| compound | space group | method | formation energy per atom [eV/atom] |
|---|---|---|---|
| ordered Zr<sub>0.8</sub>Ti<sub>0.2</sub>N | No. 12 | r2SCAN | -1.9 |
| thallium telluride Tl<sub>2</sub>Te<sub>5</sub> | No. 12 | r2SCAN+rVV10 | -0.1 |
| Y-Ni-Cu compound YNi<sub>47</sub>Cu<sub>16</sub> | No. 139 | r2SCAN | 0.1 |
| holmium cobalt gallium germanide HoCoGa<sub>3</sub>Ge | No. 139 | r2SCAN+rVV10 | -0.4 |